With r2SCAN+SOC, we obtain for C10H14 in P21/c a valence-band spin splitting Δv of 0.00 meV, a valence-band spin-splitting constant of 0.00 eV Å, a conduction band spin-splitting energy of 0.00 meV and a spin-splitting strength α in the conduction band of 0.00 eV Å.

With DFT (r2SCAN), we obtain for the 119Sn Mössbauer spectrum of Co5SnY12 in Immm an isomeric shift of Sn referred to CaSnO3 or SnO2 of 1.67 mm/s, a QS(Sn) of -0.36 mm/s, a main component Vzz of the EFG tensor at Sn of 3.90 ×10²¹ V/m² and an asymmetry parameter of the electric field gradient at Sn of 0.79.

Calculations on La2Mg7 in R-3m with DFT (r2SCAN) yield a La-5d N(EF) per eV per La atom of 1.69 and a La-4f N(EF) per eV per La atom of 0.13.

Calculations on TlCdFe2Br8 in P1 with r2SCAN+U+rVV10 yield a formation energy per atom of -0.8 eV/atom.

Calculations on Ta2Pt3Se8 in Pbam with DFT (r2SCAN) yield a ∂Eg/∂p of -44.8 meV/GPa, a calculated dE_g/d ln V of 1.20 eV, a calculated slope of the minimum direct gap vs. ln(V/V0) of 0.60 eV and a bulk modulus B of 26.7 GPa.

Calculations on CuF6La in R-3 with DFT (r2SCAN) yield a shear modulus of 14.0 GPa, an E of 34.6 GPa, a Poisson coefficient of 0.24, a calculated density of 4.55 g/cm^3, a bulk modulus B of 20.4 GPa and a universal elastic anisotropy (AU) of 17.

Calculations on CuS4TiZr in Imma with DFT (r2SCAN) yield an average QTAIM charge of Cu of 0.61 e, an average QTAIM charge of Zr of 2.12 e, an average QTAIM charge of Ti of 1.76 e and an average QTAIM charge of S of -1.12 e.

Calculations on PdSr6Zn5 in Cmmm with DFT (r2SCAN) yield a volume per atom of 29 Å³ per atom.

With hybrid DFT (HSE06), we obtain for C14H11KO4 in C2/c a calculated bandgap energy of 4.5 eV.

With DFT (r2SCAN), we obtain for Sr2YPd4Sb3 in P-4m2 an ωp of 3.05 eV, a square root of the mean-square Fermi velocity of 3.78 ×10⁵ m/s, an electrical resistivity times electron MFP of 21.4 ×10⁻¹⁶ Ω m², a minimum plasma frequency of 2.50 eV, a highest plasma frequency ωp in any direction of 3.29 eV and a ρλ product along the best axis of 18.5 ×10⁻¹⁶ Ω m².

Calculations on ordered Hf0.4Zr0.6 in C2/c with DFT (r2SCAN) yield a R at λ = 450 nm of 59 %, a R at λ = 550 nm of 62 %, a R at λ = 633 nm of 60 % and a R at λ = 650 nm of 60 %.

With DFT (r2SCAN), we obtain for ordered VW0.5Mo0.5 in P4/mmm an ωp of 7.65 eV, a square root of the mean-square Fermi velocity of 6.77 ×10⁵ m/s, an electrical resistivity times electron MFP of 6.25 ×10⁻¹⁶ Ω m², a minimum plasma frequency of 7.59 eV, a highest plasma frequency ωp in any direction of 7.75 eV and a ρλ product along the best axis of 6.11 ×10⁻¹⁶ Ω m².

With DFT (r2SCAN), we obtain for Al2GaLa in Cmcm a L* (CIELAB colour) of 84, an a* coordinate in CIELAB color space of 1, a b* (CIELAB color) of 2 and a CIELAB chroma of 2.

With r2SCAN shifted to the HSE06 gap, we obtain for Na3TbHo2S6 in C2/m (remark: 4f levels left out) a direct optical absorption onset E_onset at 1 μm⁻¹ of 4.03 eV, a calculated E_onset − Eg of 0.82 eV, a direct optical absorption onset E_onset at 10 μm⁻¹ of 4.09 eV, a direct absorption coefficient at 589 nm of 0.00 per μm and an ideal solar conversion efficiency of a 0.5 micron thick PV cell without phonon-assisted absorption of 0.0 %.

Calculations on RbSSe2Ti in P-1 with r2SCAN+rVV10 yield a S 3p PDOS per atom integrated over occupied states of 4.7 and an occupied S 3p band centre relative to the VBM of -2.68 eV.

With DFT (r2SCAN), we obtain for CaGe2Sr2 in P4/mbm a volume per atom of 30 Å³ per atom.

Calculations on Cu2Pd4Pt5 in C2/m with DFT (r2SCAN) yield a bare intraband plasma frequency ħω_p of 3.72 eV, a minimum unscreened plasma energy over polarizations of 3.38 eV, a Q_LSP (−ε′/ε″) at 633 nm of 0.93, a percentage of solar radiation absorbed by an opaque slab of 24 %, a T_lum (film thickness 10 nm) of 20 % and a hyperbolic bandwidth of 0.00 eV.

With DFT (r2SCAN), we obtain for ordered In0.375Ga0.625 in P4/mmm an electronic density of states at the Fermi level N(EF) of 0.42 per eV per atom.

Calculations on Ag4In2Ga in P3m1 with DFT (r2SCAN) yield an average QTAIM charge of Ag of -0.14 e, an average QTAIM charge of In of 0.18 e and an average QTAIM charge of Ga of 0.20 e.

With r2SCAN+U, we obtain for MoNbO6Sn in P42nm a total magnetic moment per atom of 0.0 μB/atom.

With DFT (r2SCAN), we obtain for HfNbZr14 in Amm2 a formation energy per atom of 0.1 eV/atom.

With DFT (r2SCAN), we obtain for O5PSb in C2/c a bulk modulus K of 101 GPa.

With r2SCAN+rVV10, we obtain for Rb3Y2NpTe6 in C2/m a valence-band effective DOS at 300 K of 1.2e+19 cm^-3, an energy offset ΔE to the next same-spin valence band of 0.21 eV and a magnitude of the VBM offset between spin channels of 0.64 eV.

With DFT (r2SCAN), we obtain for La7Ga3N2 in Cmmm a NN La–N separation of 2.48 angstrom and a NN La–Ga separation of 3.31 angstrom.

Calculations on CeLa2Rb2S6 in C2/m with r2SCAN+rVV10 shifted to the HSE06 gap yield a refractive index n (λ → ∞) of 2.13, an ε_inf of 4.54, an index of refraction at 589 nm of 2.28, a long-wavelength birefringence of 0.193, a double refraction for 589 nm light of 0.279 and a direct optical absorption onset E_onset at 1 μm⁻¹ of 2.69 eV.

With r2SCAN+rVV10, we obtain for Sr2SnBi4 in I4/mmm a volume-normalised absorption cross-section of a small spherical particle in water over 400–700 nm of 24 μm²/μm³ and a volume-normalised absorption cross-section of a small spherical particle in water over 700–1350 nm of 3.0 μm²/μm³.

Calculations on CoCu2Se4 in C2/m with DFT (r2SCAN) yield a (ρλ)_max (worst transport axis) of 27.0 ×10⁻¹⁶ Ω m².

Calculations on AsBa4ISe2 in P2/m with r2SCAN+rVV10 yield a calculated Eg^dir of 0.54 eV and a calculated electronic band gap Eg with SOC included of 0.51 eV.

With DFT (r2SCAN), we obtain for osmium diselenide in Pa-3 a real part of the dielectric function at 633 nm of 24 and an ε″(633 nm) of 7.0.

Calculations on PbRb in I41/acd with DFT (r2SCAN) yield a shear modulus of 7.0 GPa, an E of 17.5 GPa, a Poisson coefficient of 0.25, a calculated density of 5.49 g/cm^3, a bulk modulus B of 11.7 GPa and a universal elastic anisotropy (AU) of 0.17.

Calculations on the 121Sb Mössbauer spectrum of URhSb in F-43m with DFT (r2SCAN) yield a Sb isomer shift δ (vs. InSb) of 1.47 mm/s, an antimony nuclear quadrupole coupling e²Qq of 0.63 mm/s, a main component Vzz of the EFG tensor at Sb of -1.44 ×10²¹ V/m² and an asymmetry parameter of the electric field gradient at Sb of 0.00.

With DFT (r2SCAN), we obtain for TaRhPt2 in P4/mmm a L* (CIELAB colour) of 82, an a* coordinate in CIELAB color space of -1, a b* (CIELAB color) of 2 and a CIELAB chroma of 2.